Calculated properties

Task: estimate the transition-state theory on rev-vdW-DF2//r2SCAN+rVV10 result for MoCl5 adsorbed on a full inhibitor layer of aniline (bound by aniline → C6H6N* + ½ H2; 1.9 per nm²), less one molecule per cell, on Ru(0001) (clean surface) (simulation cell cross-section 1.57 nm²) (remark: not checked against measurements; with estimated vibrations).
Answer: Arrhenius activation energy of molecular desorption (400 °C) 5.37 eV, log10 of the rate constant of molecular desorption in s⁻¹ (250 °C) -33.1, log10 of the rate constant of molecular desorption in s⁻¹ (400 °C) -21.6 and log10 of the rate constant of molecular desorption in s⁻¹ (550 °C) -14.3

Task: estimate the transition-state theory on rev-vdW-DF2//r2SCAN+rVV10 result for MoOF4 adsorbed on a full inhibitor layer of bis(dimethylamino)dimethylsilane (bound by SiMe2(NMe2)2 + H* → SiC4H12N* + C2H7N; 1.8 per nm²) on amorphous Al$_{2}$O$_{3}$ with 7.2 OH/nm² (simulation cell cross-section 1.11 nm²) (remark: not checked against measurements; one patch of a glass that a learned potential made; the slab has a lower form; with estimated vibrations).
Answer: Arrhenius activation energy of molecular desorption (400 °C) 1.01 eV, log10 of the rate constant of molecular desorption in s⁻¹ (250 °C) 7.8, log10 of the rate constant of molecular desorption in s⁻¹ (400 °C) 10.0 and log10 of the rate constant of molecular desorption in s⁻¹ (550 °C) 11.4

Task: estimate the transition-state theory on HSE06-D3(BJ)//r2SCAN+rVV10 result for bis(diethylamino)silane adsorbed on amorphous Si$_{3}$N$_{4}$ surface with 4.3 NH$_{2}$ nm⁻² and 4.3 NH nm⁻² (simulation cell cross-section 2.33 nm²) (remark: not checked against measurements; one patch of a glass that a learned potential made; the slab has a lower form).
Answer: Arrhenius activation energy of molecular desorption (250 °C) 0.90 eV, log10 of the rate constant of molecular desorption in s⁻¹ (150 °C) 8.1, log10 of the rate constant of molecular desorption in s⁻¹ (250 °C) 10.2, log10 of the rate constant of molecular desorption in s⁻¹ (350 °C) 11.6 and log10 of the rate constant of molecular desorption in s⁻¹ (450 °C) 12.5

Q: What does transition-state theory on rev-vdW-DF2//r2SCAN+rVV10 give for H2 adsorbed on amorphous SiO2 with 4.1 OH per nm², carrying the product of O-H* + Ru(dmpd)2 → O-Ru(dmpd)* + Hdmpd (simulation cell cross-section 1.45 nm²) (remark: not checked against measurements; one patch of a glass that a learned potential made; the precursor's own reaction is doubtful; the slab has a lower form)?
A: The Arrhenius activation energy of molecular desorption (250 °C) is 0.41 eV, the log10 of the rate constant of molecular desorption in s⁻¹ (150 °C) is 10.6, the log10 of the rate constant of molecular desorption in s⁻¹ (250 °C) is 11.5, the log10 of the rate constant of molecular desorption in s⁻¹ (350 °C) is 12.2 and the log10 of the rate constant of molecular desorption in s⁻¹ (450 °C) is 12.6.

Task: estimate the transition-state theory on optB88-vdW//r2SCAN+rVV10 result for bis(ethylcyclopentadienyl)ruthenium adsorbed on a full inhibitor layer of (dimethylamino)trimethylsilane (bound by SiMe3(NMe2) + H* → SiC3H9* + C2H7N; 2.5 per nm²), less one molecule per cell, on amorphous HfO2 with 6.7 OH per nm² (1.19 nm² cell) (remark: not checked against measurements; one patch of a glass that a learned potential made; with estimated vibrations).
Answer: Arrhenius activation energy of molecular desorption (250 °C) 1.20 eV, log10 of the rate constant of molecular desorption in s⁻¹ (150 °C) 3.9, log10 of the rate constant of molecular desorption in s⁻¹ (250 °C) 6.7 and log10 of the rate constant of molecular desorption in s⁻¹ (350 °C) 8.5

Q: What does transition-state theory on optB88-vdW//r2SCAN+rVV10 give for tetrakis(dimethylamido)hafnium adsorbed on a full inhibitor layer of methanethiol (bound by MeSH → CH3S* + ½ H2; 8.1 per nm²) on W(110) (clean surface) (simulation cell cross-section 1.48 nm²) (remark: not checked against measurements; with estimated vibrations)?
A: The Arrhenius activation energy of molecular desorption (250 °C) is 0.83 eV, the log10 of the rate constant of molecular desorption in s⁻¹ (150 °C) is 9.2, the log10 of the rate constant of molecular desorption in s⁻¹ (250 °C) is 11.1 and the log10 of the rate constant of molecular desorption in s⁻¹ (350 °C) is 12.4.

Q: What does transition-state theory on rev-vdW-DF2//r2SCAN+rVV10 give for bis(cyclopentadienyl)dihydridomolybdenum adsorbed on a full inhibitor layer of bis(dimethylamino)dimethylsilane (bound by SiMe2(NMe2)2 → SiC6H17N2* + ½ H2; 2.0 per nm²) on Mo(110) (clean surface) (simulation cell cross-section 1.54 nm²) (remark: not checked against measurements; with estimated vibrations)?
A: The Arrhenius activation energy of molecular desorption (250 °C) is 0.51 eV, the log10 of the rate constant of molecular desorption in s⁻¹ (150 °C) is 10.9, the log10 of the rate constant of molecular desorption in s⁻¹ (250 °C) is 12.1 and the log10 of the rate constant of molecular desorption in s⁻¹ (350 °C) is 12.9.